Calculated properties

LDA predicts that titanium substituting for calcium (Ti_Ca) in CaCu4In (No. 216) (1 out of 4) has a density of electronic states g(E) within roughly 0.4 eV on either side of the Fermi level of 0.397 states/eV per atom.
optB88-vdW gives Cl substituting for Se (site 2 of 2) in Sn6Sb2TeSe3 (P-1) (1 in 9) (remark: doubtful: the cells may differ in a second way, such as a distortion that only some of them made, so their differences needn't come from the stated change) a density of electronic states g(E) within roughly 0.4 eV on either side of the Fermi level of 0.382 states/eV per atom.
optB88-vdW gives magnesium substituting for cobalt (Mg_Co) in C15 NbCo2 (No. 227) (1 out of 16) a density of electronic states g(E) within roughly 0.4 eV on either side of the Fermi level of 1.484 states/eV per atom.
PBEsol predicts that lithium substituting for palladium (Li_Pd) (next to 7 Mg, 6 Pd and 1 Sn) in Mg5Pd6Sn (No. 10) (1 out of 12) has a density of electronic states g(E) within roughly 0.4 eV on either side of the Fermi level of 0.368 states/eV per atom.
HSE06 predicts that a neutral oxygen interstitial (O_i) in NaBaNb2O6 (No. 65) (30-site supercell) has a density of electronic states g(E) within roughly 0.4 eV on either side of the Fermi level of 0.101 states/eV per atom.
PBEsol predicts that a neutral aluminum vacancy (V_Al) in LaCuAlSi2 (No. 119) (25-site supercell) has a density of electronic states g(E) within roughly 0.4 eV on either side of the Fermi level of 0.429 states/eV per atom.
PBEsol gives lead substituting for gallium (Pb_Ga) in ZrNi4Ga (No. 216) (1 out of 4) a density of electronic states g(E) within roughly 0.4 eV on either side of the Fermi level of 0.845 states/eV per atom.
SOGGA gives substitutional antimony (Sb_Te) in tellurium (No. 221) (1 out of 64) a density of electronic states g(E) within roughly 0.4 eV on either side of the Fermi level of 0.568 states/eV per atom.